DFT results

r2SCAN+rVV10 with HSE06 band edges gives LaOCl on ZrS3 (remark: this method failed a lab check: barrier for holes) a hole barrier from the lower sheet into the upper of 1.43 eV.